Calculated properties

* Nb2W3 (space group Fmmm, No. 69), (010) slab, slab thickness = 4.5 Å: PBEsol E_surf 3.1 J/m2
* LaCuOS (space group P4/nmm), (100) surface, 4.0 Å film: MACE-MPA-0 (machine-learned potential) E_surf 0.6 J/m2
* ordered In0.5Ga0.5As (space group P3m1, No. 156), (11-20) slab, slab thickness = 6.2 Å: LDA (remark: doubtful: it includes the strain energy of another functional's geometry) E_surf 0.6 J/m2
* CuPt-ordered GaP0.5As0.5, (11-20) slab, slab thickness = 3.9 Å: PET-OMAD-S (machine-learned potential) E_surf 0.6 J/m2
* Na3N (space group P6/mmm, No. 191), (11-20) slab, slab thickness = 6.6 Å: SevenNet-l3i5 (machine-learned potential) E_surf 0.3 J/m2
* rock-salt LaTe (space group Fm-3m, No. 225), (001) slab, slab thickness = 13.0 Å: LDA (remark: doubtful: it includes the strain energy of another functional's geometry) E_surf 0.6 J/m2
* chalcopyrite AgInSe2, (110) slab, slab thickness = 10.7 Å: PBEsol E_surf 0.3 J/m2
* PtNiSi2 (space group Pmn21), (100) surface, 3.5 Å film: PET-OMat-S (machine-learned potential) E_surf 1.3 J/m2
* Ni3S2 (space group R32, No. 155), (0001) slab, slab thickness = 4.7 Å: r²SCAN (remark: doubtful: it includes the strain energy of another functional's geometry) E_surf 1.4 J/m2
* ordered W0.5Mo0.5Si2 (space group Cmmm, No. 65), (100) slab, slab thickness = 6.8 Å: PBE E_surf 2.2 J/m2
* β-cristobalite SiO2 (space group I-42d, No. 122), (110) slab, slab thickness = 10.6 Å: PET-OMat-S (machine-learned potential) E_surf 1.9 J/m2 [experimental value: SiO2 (amorphous): mean surface energy 0.26 J/m² (296 K, total surface energy, anhydrous, heat of solution)]
* NiAs-type PtPb, (11-20) slab, slab thickness = 4.3 Å: PBE (remark: doubtful: it includes the strain energy of another functional's geometry) E_surf 0.5 J/m2
* nantokite (CuCl), (110) slab, slab thickness = 5.6 Å: PBE (remark: doubtful: it includes the strain energy of another functional's geometry) E_surf -0.1 J/m2
* CdO (space group Fm-3m), (110) surface, 5.1 Å film: PBEsol (remark: doubtful: it includes the strain energy of another functional's geometry) E_surf 1.4 J/m2 [experimental value: CdO (Fm-3m): mean surface energy 0.5 J/m² (rough surface enthalpy from heat of dissolution of powder, heat of solution calorimetry)]
* stolzite (PbWO4), (001) slab, slab thickness = 8.9 Å: PBEsol E_surf 0.3 J/m2
* α-Ga2O3 (space group R-3c), (0001) surface, 6.8 Å film: PBE+D3(BJ) (remark: doubtful: it includes the strain energy of another functional's geometry) E_surf 1.4 J/m2
* α-Zr (space group P63/mmc), (10-10) surface, 8.3 Å film: r²SCAN (remark: doubtful: it includes the strain energy of another functional's geometry) E_surf 2.0 J/m2 [experimental value: Zr (α (hcp), P63/mmc): mean surface energy 1.9 J/m²]
* ordered Mg0.25Cd0.25Zn0.5S (space group P3m1, No. 156), (11-20) slab, slab thickness = 3.9 Å: PET-MAD-S 1.6 (machine-learned potential) E_surf 0.4 J/m2
* TiTaRu2 (space group P4/mmm, No. 123), (110) slab, slab thickness = 4.3 Å: PBE (remark: doubtful: it includes the strain energy of another functional's geometry) E_surf 2.2 J/m2
* K4BePAs (space group R3m, No. 160), (11-20) slab, slab thickness = 8.5 Å: PBE E_surf 0.3 J/m2
* AuCuIn8 (space group C222, No. 21), (010) slab, slab thickness = 12.2 Å: AM05 (remark: doubtful: it includes the strain energy of another functional's geometry) E_surf 0.5 J/m2
* Al4GeO8 (space group C2/m, No. 12), (001) slab, slab thickness = 7.6 Å: SevenNet-l3i5 (machine-learned potential) E_surf 1.3 J/m2
* orthorhombic IrSi, (001) slab, slab thickness = 9.4 Å: PET-MAD-S 1.6 (machine-learned potential) E_surf 2.2 J/m2
* PdAuSn2 (space group P-3m1), (11-20) surface, 8.5 Å film: PBEsol (remark: doubtful: it includes the strain energy of another functional's geometry) E_surf 1.0 J/m2
* AgPb (space group Pm-3m, No. 221), (110) slab, slab thickness = 15.5 Å: LDA (remark: doubtful: it includes the strain energy of another functional's geometry) E_surf 0.7 J/m2
* La2WO6 (space group R-3, No. 148), (11-20) slab, slab thickness = 6.4 Å: PBE E_surf 0.6 J/m2
* NaBi (space group P4/mmm, No. 123), (110) slab, slab thickness = 7.2 Å: PET-OMAD-S (machine-learned potential) E_surf 0.4 J/m2
* MnZnS2 (space group P4/mmm), (110) surface, 9.8 Å film: r²SCAN (remark: doubtful: it includes the strain energy of another functional's geometry) E_surf 0.3 J/m2
* cristobalite-type GeO2 (space group P41212, No. 92), (001) slab, slab thickness = 7.2 Å: PBE (remark: doubtful: it includes the strain energy of another functional's geometry) E_surf 1.4 J/m2
* RuAl2 (space group I4/mmm, No. 139), (100) slab, slab thickness = 6.2 Å: PBE (remark: doubtful: it includes the strain energy of another functional's geometry) E_surf 2.4 J/m2
* Li2TaNbN4 (space group C2/m), (010) surface, 4.6 Å film: WC (remark: doubtful: it includes the strain energy of another functional's geometry) E_surf 2.7 J/m2
* HfO2 (space group Pca21), (100) surface, 10.4 Å film: r²SCAN (remark: doubtful: the cells may differ in a second way, such as a distortion that only some of them made, so their differences needn't come from the stated change) E_surf 1.6 J/m2